Computed values

BEEF-vdW predicts that TaSn3SSe7 (No. 156) (+1% equibiaxial strain in (0001)) has a density of states within about 0.4 eV of the Fermi level of 0.256 states/eV per atom, an energy relative to the unstrained cell of 1.938 meV/atom and a mean in-plane stress, positive in tension of 1.098 GPa.

GGA-PBEsol gives Ti2FeIr2CuGa2 (P-4m2) (P-4m2 order with 67% unlike pairs) a density of states within about 0.4 eV of the Fermi level of 0.471 states/eV per atom and an energy relative to the P-4m2 order with 100% unlike pairs of 33.46 meV/atom.

GGA-PBEsol predicts that Au2Cu2SnBi (No. 42) has a density of states within about 0.4 eV of the Fermi level of 0.336 states/eV per atom.

LDA+SOC predicts that Ir3Rh3Pt2Al8 (Fmm2) (Fmm2 order with 43% unlike pairs) has a density of states within about 0.4 eV of the Fermi level of 0.282 states/eV per atom.

HSE06+D3(BJ) predicts that VWS3Se (No. 156) (at 4 gigapascals) has a density of states within about 0.4 eV of the Fermi level of 0.080 states/eV per atom, a spin polarisation near the Fermi level of 2.57 % and a largest spin moment on one atom of 1.095 μB.

HSE gives Mg2Pt9Ru (No. 123) a density of states within about 0.4 eV of the Fermi level of 0.621 states/eV per atom, a shear modulus (Hill average) of 91.60 GPa, a Young's modulus (Hill average) of 242.8 GPa, an elastic constant C11 of 331.4 GPa, an elastic constant C12 of 185.9 GPa and an elastic constant C13 of 181.2 GPa.

GGA-PBEsol gives BaIrRhO6 (No. 162) a density of states within about 0.4 eV of the Fermi level of 0.644 states/eV per atom, a spin polarisation near the Fermi level of -0.18 %, a largest spin moment on one atom of 0.027 μB and an energy relative to the P312 order of 16.52 meV/atom.

WC predicts that Rh5RuAl6 (No. 65) has a density of states within about 0.4 eV of the Fermi level of 0.184 states/eV per atom.